{"compound": "HfNbO8TaZr", "space_group": "Cmm2, no. 35", "method": "BLYP", "theoretical band gap [eV]": 0.00}
{"compound": "InNbO4", "space_group": "P2/c", "method": "HSE06", "theoretical band gap [eV]": 4.81}
{"compound": "zinc-blende CdTe", "space_group": "F-43m", "system": "+1.2% uniaxial strain along [111]", "measured": "unstrained CdTe (F-43m): band gap = 1.45 eV (bulk)", "method": "HSE06", "theoretical band gap [eV]": 1.24}
{"compound": "tritin tetranitride (Sn3N4)", "space_group": "I-43d, no. 220", "measured": "Sn3N4 (γ, spinel, Fd-3m): band gap = 1.55 eV", "method": "PBE0@PBE", "theoretical band gap [eV]": 1.06}